First-principles data

* Cu₂KNaS₈Y₄ [Amm2]: GGA-PBEsol mean Na–neighbor distance (6 nearest neighbors) 3.027 Å